Computed values

Q: What does r2SCAN give for the (11-20) HfZrN2 surface (P6_3/mmc) (film 4.8 angstroms in thickness)?
A: The density of electronic states g(E) within roughly 0.2 eV on either side of the Fermi level is 0.404 states/eV per atom.

Q: What does PBEsol give for the (11-20) Sc2Pd3Sn2 surface (R3m) (film 6.8 angstroms in thickness)?
A: The density of electronic states g(E) within roughly 0.2 eV on either side of the Fermi level is 0.590 states/eV per atom.